Simulation summary

LiNa₃O₄Pt (Cm)
functional: r²SCAN+rVV10
alloy formation enthalpy from the I4/m parent compounds Li₄PtO₄ and Na₄PtO₄: 26.38 meV atom⁻¹